Relaxed structures from a DFT study of As on N's site at the threading edge (a-type) dislocation in GaN (P63mc)

They can include metastable forms and reference structures, such as a clean host or a free molecule. Learned potentials proposed many of the starting structures, and made any amorphous part.

The defect in the dipole's cell (AsGa340N339, charge +2), relaxed in r2SCAN:
680
Lattice="27.1075 0 -0.0001 1.6682 27.6389 -0.0003 0 0 10.3674" pbc="T T T"
Ga 19.453 0.185 0.004
Ga 16.049 0.338 0
Ga 26.232 0.376 0.005
Ga 12.653 0.538 0.003
Ga 2.529 0.56 0.003
Ga 5.918 0.711 0.001
Ga 9.272 0.706 0.002
Ga 7.603 3.476 -0.001
Ga 26.999 19.884 -0.001
Ga 15.379 19.964 0.003
Ga 2.952 20.059 0
Ga 12.307 20.106 0
Ga 28.234 22.712 0.002
Ga 14.069 22.799 0.001
Ga 4.379 22.852 0
Ga 7.614 22.916 -0.001
Ga 10.84 22.898 0
Ga 26.307 25.274 0.012
Ga 15.899 25.412 0.007
Ga 2.595 25.464 0.005
Ga 5.942 25.602 0.001
Ga 9.249 25.644 0.001
Ga 12.555 25.576 0.003
N 21.205 19.565 1.838
N 18.033 8.445 1.943
N 21.158 8.388 1.943
N 24.291 8.421 1.942
N 27.402 8.545 1.94
N 14.942 8.585 1.94
N 3.33 8.761 1.931
N 11.925 8.798 1.929
N 6.152 9.166 1.882
N 9.11 9.19 1.879
N 19.641 11.202 1.934
N 22.7 11.181 1.933
N 16.608 11.338 1.935
N 25.748 11.281 1.933
N 1.645 11.486 1.93
N 13.616 11.542 1.931
N 4.578 11.793 1.915
N 10.684 11.825 1.914
N 7.629 11.93 1.909
N 21.178 13.958 1.924
N 24.194 14.014 1.926
N 18.175 14.085 1.93
N 27.186 14.216 1.929
N 15.192 14.296 1.933
N 3.047 14.481 1.927
N 12.219 14.525 1.929
N 6.09 14.637 1.924
N 9.173 14.65 1.925
N 22.664 16.74 1.913
N 19.719 16.811 1.919
N 25.638 16.931 1.926
N 16.752 17.039 1.934
N 1.504 17.195 1.934
N 13.765 17.256 1.938
N 4.548 17.358 1.934
N 7.633 17.421 1.934
N 10.719 17.387 1.935
N 24.055 19.62 1.918
N 18.352 19.747 1.933
N 26.995 19.903 1.937
N 15.377 19.982 1.945
N 2.949 20.069 1.941
N 12.309 20.117 1.943
N 6.063 20.161 1.942
N 9.194 20.177 1.942
N 19.453 0.145 1.979
N 22.819 0.174 1.97
N 16.061 0.292 1.967
N 26.225 0.338 1.968
N 2.524 0.524 1.965
N 12.666 0.498 1.968
N 5.918 0.687 1.969
N 9.277 0.681 1.97
N 17.821 2.919 1.964
N 21.133 2.874 1.964
N 24.458 2.928 1.962
N 0.727 3.074 1.962
N 14.466 3.065 1.962
N 4.145 3.269 1.966
N 11.061 3.271 1.966
N 7.605 3.462 1.98
N 19.519 5.628 1.954
N 22.77 5.623 1.954
N 16.258 5.712 1.955
N 26.046 5.698 1.955
N 2.267 5.856 1.958
N 12.947 5.876 1.958
N 5.688 6.126 1.969
N 9.535 6.152 1.967
As 21.218 21.495 1.979
N 24.996 22.513 1.952
N 17.33 22.606 1.957
N 28.248 22.706 1.954
N 4.381 22.842 1.953
N 14.07 22.791 1.956
N 7.615 22.908 1.953
N 10.841 22.891 1.954
N 22.809 25.024 1.986
N 19.352 25.13 1.974
N 26.302 25.246 1.975
N 2.593 25.435 1.964
N 15.922 25.372 1.971
N 5.94 25.579 1.962
N 9.252 25.625 1.963
N 12.564 25.553 1.965
Ga 19.469 2.026 2.597
Ga 22.809 2.041 2.595
Ga 16.107 2.156 2.593
Ga 26.183 2.178 2.595
Ga 12.716 2.347 2.595
Ga 2.477 2.361 2.596
Ga 5.903 2.544 2.598
Ga 9.3 2.542 2.597
Ga 21.143 4.728 2.59
Ga 17.867 4.774 2.589
Ga 24.426 4.776 2.589
Ga 0.642 4.909 2.59
Ga 14.559 4.911 2.588
Ga 4.034 5.102 2.595
Ga 11.176 5.113 2.592
Ga 7.599 5.327 2.631
Ga 19.577 7.473 2.589
Ga 22.736 7.466 2.588
Ga 25.892 7.537 2.588
Ga 16.436 7.555 2.588
Ga 1.902 7.678 2.589
Ga 13.339 7.702 2.588
Ga 4.926 7.888 2.589
Ga 10.333 7.911 2.587
Ga 21.165 10.22 2.587
Ga 18.083 10.281 2.587
Ga 24.256 10.254 2.587
Ga 15.041 10.426 2.586
Ga 27.319 10.382 2.586
Ga 3.219 10.598 2.582
Ga 12.047 10.636 2.581
Ga 6.136 10.956 2.58
Ga 9.133 10.975 2.579
Ga 19.642 13.021 2.585
Ga 22.705 12.997 2.584
Ga 25.753 13.106 2.583
Ga 16.617 13.168 2.585
Ga 1.645 13.321 2.581
Ga 13.63 13.379 2.582
Ga 4.61 13.602 2.582
Ga 10.662 13.632 2.583
Ga 7.635 13.725 2.582
Ga 21.176 15.751 2.587
Ga 24.221 15.821 2.58
Ga 18.158 15.898 2.583
Ga 27.208 16.043 2.583
Ga 15.185 16.126 2.586
Ga 3.074 16.303 2.584
Ga 12.201 16.346 2.586
Ga 6.106 16.45 2.585
Ga 9.165 16.464 2.585
Ga 22.688 18.516 2.584
Ga 19.704 18.592 2.588
Ga 25.625 18.743 2.588
Ga 16.776 18.857 2.595
Ga 1.476 19.024 2.589
Ga 13.792 19.085 2.591
Ga 4.533 19.182 2.587
Ga 7.631 19.245 2.587
Ga 10.73 19.211 2.588
Ga 26.721 21.712 2.594
Ga 15.605 21.798 2.588
Ga 2.808 21.891 2.588
Ga 12.415 21.943 2.589
Ga 6.016 21.988 2.587
Ga 9.218 22.006 2.588
Ga 24.684 24.305 2.621
Ga 17.53 24.429 2.609
Ga 28.072 24.523 2.597
Ga 14.18 24.623 2.595
Ga 4.306 24.671 2.591
Ga 7.604 24.742 2.591
Ga 10.883 24.726 2.591
Ga 22.834 26.96 2.604
Ga 19.372 27.057 2.594
Ga 26.243 27.082 2.602
Ga 15.973 27.219 2.598
Ga 2.537 27.266 2.596
Ga 5.921 27.421 2.594
Ga 12.596 27.4 2.594
Ga 9.26 27.471 2.593
Ga 7.638 8.448 2.71
Ga 23.695 21.339 2.702
Ga 18.723 21.486 2.655
Ga 21.063 24.57 2.703
N 21.143 4.735 4.548
N 17.872 4.782 4.548
N 24.421 4.787 4.547
N 0.634 4.93 4.547
N 14.568 4.928 4.547
N 16.447 7.548 4.533
N 19.58 7.47 4.535
N 22.733 7.465 4.535
N 25.883 7.535 4.532
N 1.884 7.669 4.527
N 13.362 7.689 4.526
N 4.894 7.862 4.516
N 10.373 7.882 4.514
N 7.643 8.15 4.503
N 21.164 10.214 4.528
N 24.258 10.244 4.527
N 18.079 10.269 4.528
N 15.038 10.408 4.527
N 27.326 10.364 4.525
N 3.229 10.578 4.52
N 12.043 10.617 4.52
N 6.153 10.911 4.497
N 9.121 10.934 4.495
N 19.633 13.011 4.522
N 22.707 12.988 4.521
N 25.769 13.085 4.52
N 16.606 13.153 4.524
N 1.665 13.299 4.521
N 13.619 13.362 4.524
N 4.629 13.578 4.513
N 10.65 13.61 4.514
N 7.638 13.704 4.509
N 21.171 15.739 4.512
N 24.239 15.792 4.508
N 18.15 15.889 4.517
N 27.224 16.022 4.521
N 15.185 16.118 4.528
N 3.089 16.285 4.523
N 12.195 16.331 4.525
N 6.113 16.437 4.521
N 9.164 16.451 4.522
N 22.684 18.461 4.482
N 19.746 18.601 4.498
N 25.618 18.721 4.516
N 16.826 18.873 4.534
N 1.473 19.01 4.531
N 13.809 19.075 4.536
N 4.534 19.175 4.532
N 7.634 19.239 4.532
N 10.736 19.203 4.533
N 15.638 21.804 4.547
N 2.795 21.896 4.546
N 12.429 21.945 4.546
N 6.013 21.994 4.543
N 9.223 22.01 4.543
N 19.469 2.029 4.56
N 22.802 2.044 4.558
N 16.11 2.175 4.554
N 26.178 2.204 4.555
N 2.474 2.392 4.558
N 12.72 2.374 4.558
N 5.904 2.566 4.567
N 9.301 2.561 4.567
N 4.028 5.128 4.556
N 11.184 5.136 4.555
N 7.604 5.335 4.589
N 23.552 21.342 4.574
N 18.847 21.586 4.587
N 26.684 21.717 4.552
N 20.99 24.239 4.578
N 24.636 24.332 4.58
N 17.54 24.461 4.568
N 28.052 24.546 4.561
N 14.189 24.638 4.558
N 4.299 24.691 4.554
N 10.888 24.739 4.553
N 7.605 24.757 4.552
N 22.798 26.909 4.573
N 19.382 27.053 4.556
N 26.228 27.107 4.565
N 15.98 27.248 4.561
N 2.531 27.296 4.558
N 5.921 27.445 4.558
N 12.599 27.421 4.56
N 9.263 27.49 4.559
Ga 19.452 0.19 5.195
Ga 22.828 0.207 5.195
Ga 16.038 0.354 5.194
Ga 26.234 0.378 5.191
Ga 12.649 0.542 5.188
Ga 2.529 0.56 5.187
Ga 5.918 0.712 5.185
Ga 9.27 0.707 5.186
Ga 21.137 2.903 5.184
Ga 17.819 2.952 5.184
Ga 24.464 2.958 5.183
Ga 0.731 3.109 5.183
Ga 14.457 3.106 5.182
Ga 4.146 3.306 5.182
Ga 11.054 3.312 5.18
Ga 7.603 3.476 5.183
Ga 19.521 5.641 5.178
Ga 22.772 5.636 5.178
Ga 16.259 5.726 5.175
Ga 26.045 5.713 5.175
Ga 2.263 5.872 5.171
Ga 12.948 5.892 5.168
Ga 5.689 6.155 5.167
Ga 9.525 6.187 5.163
Ga 18.033 8.436 5.177
Ga 21.159 8.383 5.178
Ga 24.293 8.414 5.177
Ga 27.402 8.532 5.177
Ga 14.945 8.57 5.176
Ga 3.325 8.741 5.175
Ga 11.933 8.777 5.174
Ga 6.188 9.109 5.154
Ga 9.082 9.135 5.151
Ga 19.635 11.182 5.178
Ga 22.705 11.161 5.178
Ga 16.597 11.314 5.177
Ga 25.763 11.257 5.176
Ga 1.661 11.462 5.173
Ga 13.604 11.518 5.174
Ga 4.603 11.763 5.168
Ga 10.664 11.795 5.168
Ga 7.631 11.904 5.166
Ga 21.176 13.922 5.179
Ga 24.218 13.974 5.176
Ga 18.156 14.051 5.178
Ga 27.212 14.188 5.174
Ga 15.173 14.27 5.177
Ga 3.073 14.454 5.174
Ga 12.198 14.499 5.175
Ga 6.101 14.618 5.172
Ga 9.166 14.631 5.173
Ga 19.698 16.749 5.182
Ga 22.701 16.656 5.175
Ga 25.666 16.903 5.176
Ga 16.737 17.021 5.185
Ga 1.527 17.17 5.177
Ga 13.747 17.232 5.182
Ga 4.56 17.342 5.178
Ga 7.634 17.408 5.177
Ga 10.709 17.37 5.179
Ga 24.061 19.616 5.163
Ga 18.391 19.748 5.213
Ga 26.995 19.883 5.181
Ga 15.381 19.964 5.192
Ga 2.952 20.059 5.182
Ga 12.307 20.105 5.185
Ga 6.065 20.156 5.181
Ga 9.193 20.171 5.182
Ga 24.945 22.483 5.188
Ga 17.27 22.64 5.22
Ga 28.24 22.711 5.183
Ga 14.058 22.799 5.19
Ga 4.381 22.852 5.183
Ga 7.613 22.916 5.183
Ga 10.837 22.898 5.184
Ga 22.871 25.05 5.231
Ga 19.246 25.251 5.227
Ga 26.316 25.276 5.201
Ga 15.883 25.421 5.197
Ga 2.598 25.465 5.19
Ga 5.942 25.602 5.185
Ga 9.248 25.644 5.185
Ga 12.55 25.578 5.188
Ga 20.418 22.532 5.308
Ga 21.267 19.272 5.354
N 2.523 0.523 7.149
N 17.821 2.923 7.148
N 21.133 2.876 7.147
N 24.454 2.923 7.147
N 0.726 3.072 7.146
N 14.461 3.073 7.146
N 4.144 3.268 7.15
N 11.059 3.274 7.15
N 19.519 5.629 7.138
N 22.77 5.622 7.138
N 16.257 5.714 7.139
N 26.045 5.696 7.138
N 2.267 5.855 7.142
N 12.945 5.879 7.141
N 18.033 8.445 7.126
N 21.158 8.387 7.127
N 24.292 8.418 7.126
N 27.403 8.541 7.123
N 14.941 8.585 7.124
N 3.33 8.76 7.114
N 11.925 8.8 7.113
N 6.153 9.165 7.066
N 9.11 9.191 7.062
N 19.639 11.199 7.118
N 22.701 11.176 7.117
N 16.607 11.336 7.119
N 25.752 11.272 7.116
N 1.647 11.483 7.114
N 13.616 11.544 7.115
N 4.579 11.793 7.099
N 10.684 11.826 7.098
N 7.629 11.93 7.093
N 21.177 13.947 7.11
N 24.205 13.993 7.108
N 18.17 14.079 7.114
N 27.191 14.209 7.113
N 15.193 14.301 7.118
N 3.05 14.479 7.111
N 12.218 14.526 7.112
N 6.091 14.637 7.108
N 9.174 14.65 7.108
N 22.692 16.684 7.092
N 19.705 16.791 7.105
N 25.651 16.913 7.11
N 16.755 17.055 7.123
N 1.51 17.192 7.117
N 13.764 17.258 7.121
N 4.55 17.358 7.117
N 7.634 17.421 7.117
N 10.719 17.387 7.119
N 24.084 19.562 7.081
N 18.379 19.791 7.124
N 27.003 19.898 7.123
N 15.38 19.986 7.129
N 2.954 20.069 7.124
N 12.31 20.116 7.128
N 6.065 20.161 7.125
N 9.195 20.177 7.126
N 20.494 22.468 7.146
N 24.991 22.503 7.141
N 28.25 22.706 7.137
N 4.382 22.842 7.137
N 14.063 22.791 7.143
N 7.614 22.908 7.136
N 10.839 22.891 7.138
N 2.59 25.434 7.148
N 5.94 25.579 7.146
N 9.251 25.625 7.146
N 12.559 25.556 7.149
N 19.448 0.154 7.161
N 22.803 0.16 7.161
N 16.052 0.315 7.156
N 26.22 0.334 7.152
N 12.66 0.505 7.152
N 5.917 0.687 7.153
N 9.275 0.683 7.154
N 7.604 3.463 7.163
N 5.688 6.126 7.153
N 9.534 6.154 7.151
N 21.259 19.525 7.151
N 17.286 22.624 7.156
N 22.791 24.995 7.186
N 19.286 25.213 7.172
N 26.293 25.235 7.163
N 15.902 25.387 7.155
Ga 22.682 18.473 7.743
Ga 19.746 18.612 7.743
Ga 18.859 21.59 7.718
Ga 20.966 24.221 7.744
Ga 19.47 2.023 7.778
Ga 22.802 2.028 7.777
Ga 16.104 2.163 7.778
Ga 26.18 2.174 7.778
Ga 2.476 2.36 7.779
Ga 12.714 2.351 7.779
Ga 5.902 2.544 7.782
Ga 9.299 2.543 7.781
Ga 21.143 4.728 7.774
Ga 17.868 4.775 7.773
Ga 24.425 4.772 7.773
Ga 0.641 4.907 7.773
Ga 14.557 4.915 7.772
Ga 4.034 5.102 7.779
Ga 11.174 5.115 7.776
Ga 7.598 5.327 7.815
Ga 19.577 7.473 7.772
Ga 22.736 7.465 7.772
Ga 25.892 7.535 7.772
Ga 16.436 7.556 7.772
Ga 1.903 7.676 7.773
Ga 13.338 7.703 7.772
Ga 4.927 7.887 7.773
Ga 10.333 7.912 7.77
Ga 21.165 10.219 7.77
Ga 18.082 10.28 7.771
Ga 24.257 10.251 7.77
Ga 15.04 10.425 7.769
Ga 27.321 10.377 7.769
Ga 3.221 10.596 7.765
Ga 12.047 10.638 7.764
Ga 6.136 10.956 7.763
Ga 9.133 10.976 7.762
Ga 19.639 13.019 7.768
Ga 22.706 12.993 7.766
Ga 25.76 13.095 7.767
Ga 16.614 13.167 7.767
Ga 1.65 13.317 7.765
Ga 13.63 13.382 7.766
Ga 4.612 13.601 7.766
Ga 10.662 13.632 7.766
Ga 7.635 13.725 7.765
Ga 21.175 15.749 7.759
Ga 24.234 15.796 7.764
Ga 18.155 15.897 7.764
Ga 27.219 16.033 7.767
Ga 15.189 16.136 7.769
Ga 3.079 16.301 7.768
Ga 12.202 16.347 7.77
Ga 6.108 16.45 7.768
Ga 9.166 16.464 7.769
Ga 25.647 18.718 7.774
Ga 16.809 18.89 7.774
Ga 1.484 19.021 7.772
Ga 13.799 19.087 7.773
Ga 4.536 19.182 7.771
Ga 7.633 19.245 7.77
Ga 10.732 19.211 7.772
Ga 26.735 21.708 7.78
Ga 15.614 21.805 7.778
Ga 2.81 21.891 7.773
Ga 12.415 21.944 7.773
Ga 6.017 21.988 7.771
Ga 9.218 22.006 7.772
Ga 24.646 24.301 7.798
Ga 17.527 24.45 7.78
Ga 28.065 24.523 7.781
Ga 14.177 24.625 7.777
Ga 4.304 24.671 7.775
Ga 7.604 24.742 7.774
Ga 10.882 24.727 7.775
Ga 22.794 26.903 7.782
Ga 19.375 27.052 7.786
Ga 26.231 27.075 7.783
Ga 15.972 27.229 7.78
Ga 2.535 27.265 7.78
Ga 5.92 27.421 7.777
Ga 12.595 27.402 7.778
Ga 9.26 27.472 7.777
Ga 7.638 8.448 7.894
Ga 23.79 21.236 7.868
N 19.469 2.027 9.745
N 22.801 2.043 9.742
N 16.112 2.168 9.742
N 26.177 2.203 9.739
N 2.474 2.391 9.741
N 12.721 2.371 9.743
N 21.143 4.734 9.732
N 17.872 4.781 9.732
N 24.421 4.786 9.731
N 0.634 4.93 9.731
N 14.568 4.925 9.732
N 4.028 5.128 9.74
N 11.184 5.135 9.739
N 16.447 7.547 9.717
N 19.58 7.469 9.719
N 22.733 7.464 9.719
N 25.883 7.534 9.716
N 1.884 7.668 9.711
N 13.362 7.687 9.71
N 4.894 7.862 9.7
N 10.373 7.882 9.698
N 7.643 8.15 9.687
N 21.164 10.212 9.712
N 24.259 10.243 9.711
N 18.079 10.268 9.712
N 15.037 10.406 9.71
N 27.327 10.363 9.709
N 3.23 10.578 9.704
N 12.042 10.617 9.704
N 6.153 10.911 9.681
N 9.121 10.933 9.679
N 19.632 13.008 9.706
N 22.709 12.985 9.705
N 16.602 13.149 9.708
N 25.772 13.082 9.705
N 1.665 13.3 9.705
N 13.618 13.361 9.707
N 4.629 13.578 9.697
N 10.65 13.609 9.698
N 7.638 13.704 9.693
N 21.171 15.735 9.695
N 24.247 15.783 9.697
N 18.141 15.878 9.702
N 27.225 16.023 9.706
N 15.182 16.118 9.711
N 3.089 16.285 9.707
N 12.194 16.331 9.709
N 6.113 16.437 9.705
N 9.164 16.451 9.706
N 22.731 18.426 9.664
N 19.701 18.564 9.676
N 25.618 18.728 9.706
N 16.821 18.874 9.716
N 1.474 19.01 9.715
N 13.808 19.075 9.719
N 4.534 19.175 9.715
N 7.634 19.239 9.716
N 10.736 19.204 9.717
N 23.522 21.335 9.699
N 18.88 21.57 9.694
N 26.67 21.716 9.737
N 15.654 21.803 9.743
N 2.79 21.897 9.73
N 12.434 21.946 9.731
N 6.012 21.994 9.727
N 9.224 22.01 9.728
N 20.999 24.2 9.747
N 28.047 24.545 9.745
N 14.196 24.637 9.743
N 4.298 24.691 9.738
N 10.891 24.739 9.737
N 7.605 24.757 9.736
N 26.225 27.104 9.747
N 15.984 27.243 9.746
N 2.53 27.295 9.742
N 5.921 27.445 9.742
N 12.601 27.419 9.744
N 9.263 27.49 9.743
N 5.904 2.565 9.75
N 9.302 2.561 9.751
N 7.605 5.334 9.773
N 24.619 24.331 9.765
N 17.557 24.456 9.756
N 22.792 26.906 9.758
N 19.392 27.035 9.759
Ga 20.61 22.365 10.138
Ga 9.525 6.186 10.347
Ga 6.188 9.109 10.338
Ga 9.082 9.134 10.335
Ga 7.631 11.904 10.349
Ga 22.822 0.202 10.365
Ga 17.819 2.95 10.365
Ga 21.137 2.901 10.366
Ga 24.463 2.957 10.365
Ga 0.73 3.109 10.366
Ga 14.459 3.101 10.364
Ga 4.146 3.305 10.365
Ga 11.055 3.31 10.364
Ga 19.521 5.64 10.361
Ga 22.772 5.635 10.361
Ga 16.26 5.725 10.358
Ga 26.045 5.712 10.359
Ga 2.263 5.871 10.354
Ga 12.949 5.89 10.352
Ga 5.689 6.155 10.351
Ga 18.033 8.435 10.361
Ga 21.159 8.381 10.361
Ga 24.293 8.413 10.361
Ga 27.402 8.531 10.361
Ga 14.944 8.569 10.36
Ga 3.325 8.741 10.359
Ga 11.933 8.776 10.357
Ga 19.635 11.18 10.361
Ga 22.706 11.159 10.361
Ga 16.595 11.312 10.361
Ga 25.764 11.254 10.361
Ga 1.661 11.462 10.357
Ga 13.603 11.517 10.357
Ga 4.603 11.763 10.352
Ga 10.664 11.795 10.352
Ga 21.176 13.918 10.359
Ga 18.152 14.044 10.36
Ga 24.221 13.968 10.361
Ga 27.212 14.188 10.358
Ga 15.171 14.269 10.359
Ga 3.073 14.455 10.358
Ga 12.197 14.499 10.359
Ga 6.102 14.618 10.356
Ga 9.166 14.632 10.357
Ga 22.706 16.636 10.362
Ga 19.69 16.729 10.359
Ga 25.667 16.904 10.36
Ga 16.735 17.021 10.361
Ga 1.528 17.17 10.362
Ga 13.746 17.232 10.365
Ga 4.561 17.342 10.362
Ga 7.634 17.409 10.361
Ga 10.708 17.37 10.363
Ga 21.259 19.243 10.352
Ga 24.06 19.616 10.361
Ga 18.384 19.763 10.36
Ga 6.065 20.156 10.365
Ga 9.193 20.172 10.365
Ga 24.924 22.488 10.364
Ga 17.323 22.626 10.357
Ga 22.829 25.038 10.362
Ga 19.306 25.195 10.357
